Calculated properties

WSnS4 [Cm], sheet, 2 layers / r2SCAN+rVV10 / density of states within about 0.2 eV of the Fermi level 0.260 states/eV per atom
ordered Hg0.8Zn0.2Se0.4Te0.6 (11-20) surface [R3m], 8.9 Å thin film / HISS / ionization potential 5.79 eV
V4Ni2P3, (010)-oriented film, approximately 10 Å in thickness, {10-10}-oriented in the parent hexagonal frame, niobium in place of the outermost vanadium / HSE06 hybrid DFT / density of states within about 0.2 eV of the Fermi level 0.457 states/eV per atom
ZrTiSnS6, two-dimensional crystal / DFT (PBEsol) / electron affinity 5.91 eV
KLiPdCl6 (11-20) surface [P312], 9.4 Å thin film / optB88-vdW / electron affinity 7.01 eV
Sr2Pd2Ag [P4/mbm] / WC / theoretical band gap 0.00 eV
Ag2CdGeSeTe3 (010) surface [Cm], 8.8 Å thin film / r2SCAN meta-GGA / electron affinity 4.45 eV
MgZn6O7 [Imm2], v_O^{0} center (site 3 of 4), vs. pure elements, 28 atoms/cell / DFT-LDA (remark: doubtful: it includes the strain energy of another functional's geometry) / defect formation energy 4.34 eV